DFT results

r2SCAN+rVV10//rev-vdW-DF2 run on solid Zn(C14H24N)(Et) (C14H24N has SMILES Cc1c(C)c(C)[c-](CCCN(C)C)c1C), molecular crystal, space group Pna21, 4 formula units per primitive cell (remark: the same calculation in rev-vdW-DF2 missed its lab check on differences between like compounds; the molecule's bonding changes as it leaves the crystal) finished: magnitude of the static lattice energy (vibrations neglected) = 124.0 kJ mol⁻¹, ΔH_sub(298 K) estimated as ΔE_static − 2RT = 119.0 kJ mol⁻¹
transition-state theory on PBE0-D3(BJ) run on gas-phase reaction Ta(NtBu)(NEtMe)3 + H2O → Ta(NtBu)(NEtMe)2(OH) + HNEtMe (remark: not checked against measurements; the reactants first form a complex; the barrier from the reactants' complex may be much higher) finished: log10 k_eff (s⁻¹) per molecule at 100 Pa co-reactant pressure and 200 °C = 2.5, log10 k_eff (s⁻¹) per molecule at 100 Pa co-reactant pressure and 300 °C = 2.4, log10 k_eff (s⁻¹) per molecule at 100 Pa co-reactant pressure and 400 °C = 2.3